A Ca–H defect pair (Ca(Al)–Hᵢ) in w-aluminium nitride (charge -1, spin 1/2, about Cs symmetry, nucleus: Al with 4 N at 1.82 to 1.91 Å, 3.91 Å from the atom with the most spin, mean of 2 alike) was studied in hybrid DFT (HSE06) (remark: this charge is never the stable one; the isotropic part lacks core polarization), where its isotropic ²⁷Al hyperfine coupling a equals 37.6 MHz and its axial ²⁷Al hyperfine coupling b (A∥ = a + 2b) equals 3.91 MHz.